crystal & system & theory & remark & classical barrier for electron capture at charge state +1 (configuration-coordinate diagram) [eV] \\
\hline
diamond cubic Si & complex of a substitutional Ga atom and a vacancy, spin state with total moment 0 μB for defect charge +1 and 1 μB for defect charge 0 & HISS & the carrier changes its orbital on the way; from an extrapolated curve; such barriers missed their lab check, and real ones can be far lower & 1.63 \\